Computed values

When the (100) surface of YTiGe (I4/mmm) (8.0 Å film) is calculated with HSE12 (remark: doubtful: it includes the strain energy of another functional's geometry), the surface energy per unit area is 1.7 J/m2.